trigonal Pt2In3 (P-3m1) was studied in r²SCAN, where its DOS within ~0.4 eV of E_F equals 0.228 states/eV per atom. monoclinic Ca2AgO3 (C2/m) was studied in OFR2 (remark: doubtful: it includes the strain energy of another functional's geometry), where its formation energy from the elements equals -2.1 eV per atom.